compound & symmetry & functional & V_RPA [Å³/atom] \\
\hline
Mn₄O₅(OH)₃ & P1, no. 1 & the RPA on the volume (on r2SCAN's orbitals) & 8.56 \\
Mg4Si2O7(OH)2·H2O & Imm2 & the RPA on the volume (on r2SCAN's orbitals) & 11.61 \\